C1 Si3 (R3m); GFN1-xTB (tight binding); atomic volume 16.3 Å³ per atom
Pb2ZrSnO6 (Pmm2), -0.75% uniaxial strain along [100]; PBE; atomic volume 14.6 Å³ per atom